Calculated properties

A C atom (bonded to 2 H and 2 C; one of 2 alike) of intact adsorbed BuNH2 on bare Cu(111) (coverage 1.14 per nm²) was studied in r²SCAN ΔSCF on r²SCAN+rVV10 geometries (remark: not checked against measurements; the hole is probably overscreened in this small cell), where its core-level C 1s binding-energy shift (relative to C bonded to 2 H and 2 C in gaseous BuNH2, a mean over 2 such atoms, after adding the adsorbate-free surface's work function) equals -0.53 eV and its final-state (screening) part of the C 1s shift (relative to C bonded to 2 H and 2 C in gaseous BuNH2, a mean over 2 such atoms, after adding the adsorbate-free surface's work function) equals -1.73 eV.

An interstitial gold atom (Au_i) in rutile GeO2 (P42/mnm, no. 136) (chemical potentials referenced to the elemental phases) was studied in rev-vdW-DF2 with HSE06 band edges (remark: a lower state may be missing; not checked against measurements), where its defect formation energy at mid-gap equals 8.00 eV and its ground-state defect charge for EF − EV = Eg/2 equals 1 e.

La3Rh4Ge4 (Immm) (r2SCAN structure, axes a < b < c) was studied in r²SCAN + Boltzmann transport with a constant mean free path (remark: this method missed its lab check; so anisotropic that a polycrystal's value can lie far from the mean), where its apparent Hall density at T = 295 K based on the magnitude of the average RH equals 3.42 ×10²² cm⁻³ and its 295 K Hall mobility per nm of MFP equals 0.785 cm² V⁻¹ s⁻¹.

Within HSE06 on r²SCAN geometries, an O atom (bonded to 4 In; 3.08 Å from the defect) at interstitial H (charge +1; as a hydroxyl; nearest metals In at 2.5 Å, In at 2.6 Å, In at 2.7 Å, In at 2.8 Å and In at 2.9 Å) in In2O3 (amorphous) (remark: such values missed their lab check; a learned potential made the glass) is found to have an electric quadrupole coupling constant C_Q of the O-17 nucleus of 1.59 MHz.

Within HISS, a near-interface V_Mo in a-SiO2/1L MoS2 (monolayer MoS2 side of interface 1, 3.1 Å in, site with 6 S neighbours) (remark: one site in one model; includes a wider rearrangement of the stack; the carrier is trapped on other atoms nearby; not converged with the cell's size; a broken-symmetry spin state; the same calculation in HSE06 missed its lab check) is found to have a defect effective U parameter centered on charge state -2 of 1.01 eV.

one Pt atom on a free-standing 1H-TaS2 sheet with an isolated Ta vacancy was studied in RPBE on rev-vdW-DF2 geometries (remark: not checked against measurements; leaving the opening costs more), where its activation energy for penetration of the sheet from its lowest-energy site equals 0.27 eV.

Oxygen-site fluorine next to a gallium vacancy (F_O–V_Ga) in β-Ga2O3 (Ga site with 4 O neighbours at a mean 1.84 Å and O site with 3 Ga neighbours at a mean 1.91 Å, magnetic moment 1 μ_B at q = -1 and 0 μ_B at q = -2, metastable configuration at q = -1) was studied in r2SCAN (remark: from an extrapolated curve; such values missed their lab check), where its Franck–Condon energy EFC in final charge state -1, from the ground-state geometry of initial charge state -2 equals 0.60 eV and its Huang–Rhys factor in charge state -1, starting from the geometry of charge state -2 equals 14.

Gallium-site scandium next to an interstitial fluorine atom (Sc_Ga–F_i) in wurtzite GaN (P63mc, no. 186) (charge 0, spin 1/2, about Cs symmetry, nucleus: Sc with 1 F at 1.94 Å and 4 N at 2.04 to 2.46 Å, part of the defect, 3.12 Å from the atom with the most spin) was studied in PBEsol on HSE06 geometries (remark: this charge is never the stable one), where its net spin within the atom's Voronoi cell equals -0.001 electrons.

Within r2SCAN, interstitial Mo in amorphous SrTiO3 (0 charge state, average over supercells) (remark: not checked against measurements; a learned potential made the glass; an electronic state is unsure; a saddle is unconfirmed) is found to have an Em for migration 10 Å away from the lowest-energy site of 3.87 eV.

Y-doped wurtzite AlN with Y on 8.33% of cation sites ((0001) film, biaxial strain ε = -1%, one Al44Y4N48 quasirandom cell, lowest-lying unconstrained +P to −P path found, 48 f.u.) was studied in LDA (remark: not checked against measurements), where its transition-state energy for polarization switching, relative to the initial polar state equals 77.2 meV per formula unit.

Within r2SCAN, an O atom (bonded to 2 Ga and 2 Zn; 3.64 Å from the defect) at interstitial H (charge -1; as a hydroxyl; nearest metals Ga at 2.5 Å, Zn at 2.5 Å, Ga at 2.5 Å, Ga at 2.7 Å and Ga at 2.8 Å) in amorphous Ga-Zn oxide (Ga:Zn = 2:1) (remark: not checked against measurements; a learned potential made the glass; metals trap two of the electrons; without the cell's charged background, about 0.2 eV higher per unit of positive charge; with the core hole its sign may differ) is found to have a ΔEB(O 1s, initial state) with respect to the pristine-film O average of 0.56 eV and an initial-state O 1s core-level binding energy shift relative to the same atom in the defect-free structure of -0.09 eV.

Within rev-vdW-DF2, the C54-TiSi2(111) surface step SiH3Cl(a) → SiH3(a) + Cl(a) (Si-terminated, 1.7 C6H6/nm² preadsorbed) (supercell area of 1.82 nm²) (remark: not checked against measurements; a pose with a barely broken bond is lower; an adsorbed state may be short-lived) is found to have a surface reaction energy ΔE, each adsorbate in its own cell of -0.27 eV.

Within HSE06, Ta on Mg's site in MgZn7Se8 (F-43m) (an ordered alloy) (remark: spin-orbit coupling matters here, and is left out; less sure for a partly filled d or f shell; the host's gap may be too narrow) is found to have a transition level ε(3+/2+) measured from the VBM of 0.47 eV, a transition level ε(3+/2+) measured down from the CBM of 2.02 eV, a transition level ε(2+/+) measured from the VBM of 0.98 eV and a transition level ε(2+/+) measured down from the CBM of 1.52 eV.

gaseous NbCl5(NCMe) (name: (acetonitrile)pentachloroniobium) was studied in binary-encounter-Bethe (BEB) theory on Hartree-Fock orbitals with an ωB97M-V threshold (remark: not checked against measurements), where its total electron-impact ionization cross section Q_ion(100 eV) equals 24.1 Å², its total electron-impact ionization cross section Q_ion(200 eV) equals 19.0 Å², its total electron-impact ionization cross section Q_ion(500 eV) equals 11.0 Å² and its total electron-impact ionization cross section Q_ion(1000 eV) equals 6.67 Å².

the reaction NiCp(NO)* → Ni(cyclo[CCHCHCHCH])(NO)* + H* on Ni-terminated δ-Ni2Si(100) (axes b < a < c) precovered with 2.9 N(CH3)2 per nm² (1.05 nm² cell) was studied in rev-vdW-DF2 (remark: this method missed its lab check on clean surfaces' barriers; the layer rearranges into a higher form than its reference, and a lower one may exist; an adsorbate's ring lies on the surface, and has nearly left its metal; the surface itself rearranges), where its activation energy from the adsorbed reactant equals 1.11 eV.

Within transition-state theory on PBEsol with r²SCAN+rVV10's prefactor, a single In adatom on Ge(100)-(2×1), with one H on each dimer atom (remark: the same calculation in r2SCAN+rVV10 missed its lab check on barriers) is found to have a hopping rate per path in the easiest direction at 25 °C of 1.8e+09 s⁻¹, a hopping rate per path in the easiest direction at 100 °C of 6.1e+09 s⁻¹ and a hopping rate per path in the easiest direction at 250 °C of 2.4e+10 s⁻¹.

Within LC-ωPBE-D3(BJ)/SMD//B3LYP-D4 with no outer waters, the aqueous conversion of [WF4(OH)(H2O)]⁻ (octahedral, triplet) to [WF4(OH)(H2O)]⁻ (octahedral, singlet) (remark: not checked against measurements) is found to have a ΔG⦵ at 25 °C of 94.2 kJ/mol.

Within HISS, interstitial N next to interstitial O in diamond cubic Si (Fd-3m) (net spin 0 μB at charge +1 and 1 μB at charge 0) (remark: one charge is never the lowest (negative U); from an extrapolated curve; such values missed their lab check) is found to have a Franck–Condon energy EFC in final charge state 0, from the ground-state geometry of initial charge state +1 of 0.45 eV.

Within rev-vdW-DF2, the band of the antisymmetric C-H stretch of CH2 bonded to C and three Mo (one mode per cell) at the reacting site before the step Et* → CH2=CH2* + H* (earlier: Et is adsorbed alone) on bare Mo(110) (1.1 nm² cell) (remark: not checked against measurements) is found to have an IR intensity per cell with the field normal to the surface of 0.0 km/mol.

Within HISS, Ge on Hf's site in HfZrO4 (Pc) (net spin 0 μB at charge 0 and 1 μB at charge -1) (remark: one charge is never the lowest (negative U); this method missed its lab check) is found to have a transition level ε(0/-) measured from the VBM of 4.85 eV and a transition level ε(0/-) measured down from the CBM of 1.65 eV.

An O atom (bonded to 4 Zn at 1.93 to 2.07 Å) in a-InZnO (In:Zn = 1:3) (quenched, defect-free, sample ID 7) was studied in r²SCAN with semicore states (remark: such values missed their lab check; a learned potential made the glass), where its electric quadrupole coupling constant C_Q of the O-17 nucleus equals -1.39 MHz.

Within r2SCAN, B on Ga's site next to Cu on Ga's site in zinc-blende GaAs (F-43m) (charge -2, Cs symmetry, local vibrational mode: the 3rd highest of 3) is found to have a harmonic wavenumber of 467 1/cm, a harmonic mode frequency ω (64-site supercell, Brillouin zone sampled at one point) of 459 1/cm and a harmonic vibrational frequency with the defect's ¹¹B replaced by ¹⁰B of 488 1/cm.

Within ωB97X-D3(BJ), the exit-channel complex of the gas-phase reaction Ni(acac)2 + SiH2I2 → Ni(acac)I + SiH2IOC(CH3)(CHC(CH3)(O)) (triplet; acac: acetylacetonate) is found to have a r_Si–O (bond formed during the reaction) of 1.71 Å and a bond order (Mayer) of the Si–O bond formed on going from reactants to products of 1.61.

Within ωB97X-D3(BJ), the gas-phase oxidative addition Ni(PF3)3 + CH4 → NiH(CH3)(PF3)3 (remark: a species has a lower, rearranged form) is found to have a reaction entropy change ΔS at 298 K and a pressure of 1 bar of -155.8 J/(mol K) and a ZPE contribution to the enthalpy of reaction of 1.1 kJ/mol.